Calculated properties

SiO₂ (amorphous, dried, strained and exposed Si, free OH: 1.4/nm²), surface Si atom (bonded to 4 O, and to S of the adsorbate; 1.5 Å below the adsorbate-free surface's top heavy atom) beside intact adsorbed PhSH, coverage 0.69 per nm² by HSE06 ΔSCF on r2SCAN+rVV10 geometries (remark: its lab check passed, but had no case like this; one small patch, and a learned potential made the glass; the surface is metastable, as it has a lower form) -> Si 2p3/2 XPS binding energy referred to the vacuum level of the surface before adsorption and calibrated to a single measured peak 109.32 eV, Si 2p3/2 chemical shift referenced to the substrate's own Si 2p3/2 line 0.47 eV
slab model of the monoclinic HfO₂ (1̄11) surface (P21/c, free-standing, 8 cation layers), with 4 H2O taken up on each face per 44 Å² cell by r2SCAN on r2SCAN+rVV10 geometries (remark: the same calculation in r2SCAN+rVV10 missed its lab check) -> specific surface energy (mean of both faces, relative to the crystal and free H2O at 0 K) -0.4 J m⁻², mean H₂O uptake energy per molecule, relative to the adsorbate-free film (negative if downhill) -1.148 eV
AlF2I adsorbed on Al-terminated Al3Ti(110) by rev-vdW-DF2 -> adsorption zero-point energy difference, adsorbed minus free state 0.01 eV, net Bader charge of the adsorbate -1.20 e, Δφ on adsorption at 1.4 nm² per adsorbate 0.47 eV, harmonic ν_max of the adsorbate 483 cm^-1
In-Ga-O in the amorphous phase (In:Ga at. ratio 1:1), Ga atom (bonded to 4 O at 1.82 to 1.86 Å), defect-free, quenched sample 3 by r²SCAN (remark: such values missed their lab check; a learned potential made the glass) -> gallium-71 quadrupolar coupling C_Q 13.9 MHz, EFG asymmetry parameter η 0.62